Calculated properties

Within GGA-PBE, a two-dimensional crystal of BiSbS3 (biaxially strained in plane by +1.6%) (remark: doubtful) is found to have an electron affinity χ of 5.39 eV.
Within LDA, a two-dimensional crystal of InSe is found to have an electron affinity χ of 4.50 eV.
A two-dimensional crystal of SnSb2Se2Te2 (uniaxial ε = +0.8% along the shortest lattice translation) was studied in r²SCAN (remark: doubtful), where its electron affinity χ equals 4.30 eV.
A sheet of BiSbBr6 was studied in PBE+D3(BJ), where its electron affinity χ equals 4.19 eV.
Within GGA-PBE, a two-dimensional crystal of ordered MoS1.5Se0.5 (biaxially strained in plane by +0.5%) (remark: doubtful) is found to have an electron affinity χ of 4.47 eV.
Within WC, a two-dimensional crystal of MnCl2 (lattice fixed to that of MgCl2) is found to have an electron affinity χ of 4.43 eV.
A two-dimensional crystal of BSb was studied in GGA-PBE, where its electron affinity χ equals 4.15 eV.
Within GGA-PBE, a sheet of Al4Te2SeS (remark: doubtful) is found to have an electron affinity χ of 3.76 eV.
A sheet of Ge2MoCrTe6 was studied in PW91, where its electron affinity χ equals 4.80 eV.
A two-dimensional crystal of GeTe was studied in rev-vdW-DF2, where its electron affinity χ equals 3.56 eV.
A sheet of MoSe2 was studied in LDA, where its electron affinity χ equals 3.95 eV.
Within HSE06, a two-dimensional crystal of CoBr2 is found to have an electron affinity χ of 3.86 eV.